## glassy InGaZnO4, O atom (bonded to 1 In and 2 Ga; 3.10 Å from the defect) at an O vacancy (charge +2; the missing O was bonded to 2 In and 1 Ga; nearest metals Ga at 2.4 Å, In at 2.5 Å, In at 2.5 Å, Ga at 3.0 Å and Zn at 3.1 Å)
HSE06 on r²SCAN geometries results
remark: such values missed their lab check; a learned potential made the glass
¹⁷O quadrupolar coupling constant C_Q: 4.76 MHz